crystal	case	method	remark	result
In-Ga-Zn oxide (amorphous, 1:2:1 metal atomic ratio)	O atom (bonded to 1 In and 2 Ga; 3.75 Å from the defect) at an O vacancy (charge 0; the missing O was bonded to 1 In and 2 Ga; nearest metals In at 1.6 Å, Ga at 1.7 Å, Ga at 2.9 Å, In at 3.1 Å and Zn at 3.4 Å)	LAK on r2SCAN geometries	such values missed their lab check; a learned potential made the glass; includes a lasting rearrangement of the glass	¹⁷O quadrupolar coupling constant C_Q 5.55 MHz
otherwise clean Si(001)-2×1 with one Ga atom as the first atom's dimer partner	reaction H* + H* → H2(g) (recombinative desorption) at neighbouring atoms of two dimers in one row (Si-H and Si-H), surface cell area 2.36 nm²	r2SCAN+rVV10	a bare dimer is flat rather than buckled in some state	ZPE contribution to the activation energy -0.09 eV; ZPE correction to the reaction energy, with separated products as the final state -0.16 eV
OH-terminated amorphous Ta2O5 (4.7 OH nm⁻²)	tricarbonyl(trimethylenemethane)ruthenium adsorbed on a full inhibitor layer of acetic acid (bound by AcOH + OH* → C2H3O2* + H2O; 3.9 per nm²), 1.27 nm² surface unit cell	rev-vdW-DF2//r2SCAN+rVV10	not checked against measurements; one patch of a glass that a learned potential made; the slab has a lower form	ΔE_ads for the molecularly adsorbed state (negative = stable) -0.65 eV
TiCl4 adsorbed on amorphous HfO2 with 6.7 F per nm²	molecular adsorption, coverage 0.84 nm⁻²	r2SCAN+rVV10	one small patch, and a learned potential made the glass; the surface is metastable, as it has a lower form; a bond of the surface opens	deformation energy of the surface 1.73 eV; deformation energy of the adsorbate 1.62 eV; interaction energy (E_int) of the distorted fragments, adsorbate and surface -4.63 eV; adsorption energy contribution from nonlocal vdW correlation -0.64 eV; ΔZPVE upon adsorption 0.04 eV; maximum adsorbate vibrational wavenumber (harmonic approximation) 460 cm^-1